Computed values

N interstitial in an electrode/dielectric/electrode stack of amorphous HfO2 between TiN(001), at interface 1, 2.2 Å away from the last atomic plane of the electrode, 8.6×10¹³ cm⁻² by HSE06 (remark: one site in one model; the defect moves or rebonds away from this site; includes a wider rearrangement of the stack; only its sign was checked against measurements) -> shift in electron barrier height (positive if the EWF increases) 0.69 eV
F on O's site in a stack of monoclinic ZrO2(010) between TiN(001) electrodes, interface 1, 2.0 Å from the electrode's outermost plane, site bonded to 1 Ti and 2 Zr, 9.2×10¹³ /cm² by PBEsol (remark: one site in one model; the oxide holds a little charge at the Fermi level; only its sign was checked against measurements) -> shift in electron barrier height (positive if the EWF increases) -0.07 eV